Calculated properties

Within DFT-HSE06, the (101) face of Nb₄AlB in P4/mcc (d_slab = 3.9 Å) is found to have a work function of 3.9 eV.
Within DFT-PBEsol, the (110) face of MgPtIn in I4mm (d_slab = 14.7 Å) is found to have a work function of 4.3 eV.
The (001) face of UGeO₄ in I4₁/a (d_slab = 11.0 Å) was studied in MS-B86bl (remark: doubtful), where its work function equals 4.1 eV.
A slab model of the (001) surface of WNiSi (thickness ≈ 10 Å, indices referred to the ordered cell, Mo substituted for the outermost W) was studied in DFT (LDA), where its work function equals 4.4 eV.
The (101) face of ScTa₂Ga₄ in I4/mmm (d_slab = 8.4 Å) was studied in r2SCAN-L, where its work function equals 4.5 eV.
Within DFT-r2SCAN, the (100) face of NbMo₄ in I4/m (d_slab = 7.1 Å) is found to have a work function of 4.2 eV.
A slab model of the (010) surface of Mg₅Rh₆Bi (approx. thickness: 13 Å, orientation: {110} (parent cubic basis)) was studied in MGGAC, where its work function equals 4.3 eV.
The (001) surface of Zr2O in P42/mnm (8.1 Å film) was studied in DFT-PBEsol, where its work function equals 3.4 eV.